Simulation summary

| formula | space group | case | functional | density of states within about 0.2 eV of the Fermi energy [states/eV per atom] |
|---|---|---|---|---|
| AlC2RuZr4 | No. 187 | at p = 12 GPa | DFT (PBEsol) | 0.585 |